Computed values

compound	space group	method	result
Hf2ON2	I4/mmm, No. 139	r²SCAN	mean on-site interatomic force constant (IFC) for Hf 436 N/m; mean on-site interatomic force constant (IFC) for O 224 N/m; mean on-site interatomic force constant (IFC) for N 274 N/m
TiW	Cmmm, No. 65	r²SCAN	mean on-site interatomic force constant (IFC) for Ti 133 N/m; mean on-site interatomic force constant (IFC) for W 197 N/m
MgSnTeO6	P-31c, No. 163	r²SCAN	mean on-site interatomic force constant (IFC) for Mg 210 N/m; mean on-site interatomic force constant (IFC) for Sn 348 N/m; mean on-site interatomic force constant (IFC) for Te 753 N/m; mean on-site interatomic force constant (IFC) for O 247 N/m
TiPt8	I4/mmm, No. 139	r²SCAN	mean on-site interatomic force constant (IFC) for Ti 122 N/m; mean on-site interatomic force constant (IFC) for Pt 194 N/m
DyCo2B2	I4/mmm, No. 139	r²SCAN	mean on-site interatomic force constant (IFC) for Dy 128 N/m; mean on-site interatomic force constant (IFC) for Co 301 N/m; mean on-site interatomic force constant (IFC) for B 187 N/m
LaPS	Pnma, No. 62	r²SCAN	mean on-site interatomic force constant (IFC) for La 138 N/m; mean on-site interatomic force constant (IFC) for P 96 N/m; mean on-site interatomic force constant (IFC) for S 103 N/m
Sn2GeSi	I-42d, No. 122	r²SCAN	mean on-site interatomic force constant (IFC) for Sn 157 N/m; mean on-site interatomic force constant (IFC) for Ge 155 N/m; mean on-site interatomic force constant (IFC) for Si 163 N/m
ScMnSi	P-62m, No. 189	r²SCAN	mean on-site interatomic force constant (IFC) for Sc 122 N/m; mean on-site interatomic force constant (IFC) for Mn 121 N/m; mean on-site interatomic force constant (IFC) for Si 145 N/m
Sr2TiIrO6	C2/m, No. 12	r²SCAN	mean on-site interatomic force constant (IFC) for Sr 87 N/m; mean on-site interatomic force constant (IFC) for Ti 244 N/m; mean on-site interatomic force constant (IFC) for Ir 643 N/m; mean on-site interatomic force constant (IFC) for O 182 N/m
hafnium triselenide (HfSe3)	P2_1/m, No. 11	r2SCAN+rVV10	mean on-site interatomic force constant (IFC) for Hf 199 N/m; mean on-site interatomic force constant (IFC) for Se 129 N/m
Lu3CuO6	P-1	r²SCAN	mean on-site interatomic force constant (IFC) for Lu 240 N/m; mean on-site interatomic force constant (IFC) for Cu 380 N/m; mean on-site interatomic force constant (IFC) for O 195 N/m
kagome iron monostannide	P6/mmm, No. 191	r²SCAN	mean on-site interatomic force constant (IFC) for Fe 132 N/m; mean on-site interatomic force constant (IFC) for Sn 125 N/m
chalcopyrite zinc silicon arsenide	-	r²SCAN	mean on-site interatomic force constant (IFC) for Zn 108 N/m; mean on-site interatomic force constant (IFC) for Si 211 N/m; mean on-site interatomic force constant (IFC) for As 184 N/m
Ba2ScO3F	I4mm, No. 107	r²SCAN	mean on-site interatomic force constant (IFC) for Ba 108 N/m; mean on-site interatomic force constant (IFC) for Sc 282 N/m; mean on-site interatomic force constant (IFC) for O 135 N/m; mean on-site interatomic force constant (IFC) for F 48 N/m
K2GdF5	Pnma, No. 62	r²SCAN	mean on-site interatomic force constant (IFC) for K 48 N/m; mean on-site interatomic force constant (IFC) for Gd 282 N/m; mean on-site interatomic force constant (IFC) for F 80 N/m
ZnSeO4·H2O	C2/c, No. 15	r²SCAN	mean on-site interatomic force constant (IFC) for Zn 137 N/m; mean on-site interatomic force constant (IFC) for H 247 N/m; mean on-site interatomic force constant (IFC) for Se 945 N/m; mean on-site interatomic force constant (IFC) for O 325 N/m